Simulation summary

When C₂SiTi (R3m) is calculated with PET-MAD-S 1.6 (machine-learned potential), the formation energy from the elements is -0.22 eV per atom.

When a neutral P vacancy in MgCuP (Pnma) (24-atom cell, from the pure elements) is calculated with DFT (PBEsol), the defect formation enthalpy ΔH_f is 2.51 eV.